First-principles data

crystal; symmetry; case; theory; remark; result
CsKRb2Br4F4; Amm2; -; SevenNet-0 (machine-learned potential); -; "Γ-point frequency of the computational cell's topmost phonon branch 299.5 cm-1; E_mix (ref. CsRbBr₂F₂ and KRbBr₂F₂, both I4mm) 5.714 meV per atom"
trigonal Y₃PS₂; #164; -; GGA-PBEsol; -; average volume per atom 20.9 Å3/atom
rhombohedral YSc₂AlN₄; #166; external pressure of 6 GPa; revM11; -; calculated direct band gap 8.214 eV
tetragonal ZrTi₂Ru; #123; -; GGA-PBEsol; -; "lowest optical phonon frequency at Γ (imaginary shown as negative) 141.5 cm-1; phonon-limited basal-plane resistivity at 300 K 19.43 μΩ cm; c-axis ρe-ph at 300 K 33.89 μΩ cm; λe-ph 0.436; electronic mean free path at T = 300 K 4.460 nm"
monoclinic Pb₄Be₂S₃Se₃; #12; -; HSE; -; average volume per atom 28.1 Å3/atom
tetragonal Y₂NBi; #129; ε_biax = +1% in the (110) plane; r²SCAN; -; lattice strain Δd/d0 of the (110) planes -0.249 %
trigonal BaAl₂ZrO₆; #164; -; HSE; doubtful: it includes the strain energy of another functional's geometry; formation energy from the elements -2.98 eV/atom
tetragonal NiRhPt₄Al₆; #139; -; BEEF-vdW; -; average volume per atom 14.4 Å3/atom
tetragonal Zr₆WPt; #139; uniaxial strain ∥ [110]: -2.4%; r²SCAN; without LO-TO splitting; ω_max(Γ) 202 cm-1
cubic ScNi₄Au; #216; uniaxial strain ∥ [111]: +2.4%; GGA-PBEsol; -; lowest optical phonon frequency at Γ (imaginary shown as negative) 109.3 cm-1
orthorhombic gallium; #63; -; PET-OMat-S (machine-learned potential); doubtful: it relaxed to a cell whose proportions differ from the given one's by over 8%; lowest optical phonon frequency at Γ (imaginary shown as negative) 48.75 cm-1
In4Al2AsSb5; P3m1; -2% biaxial strain in the (0001) plane; HISS; -; average volume per atom 30.5 Å3/atom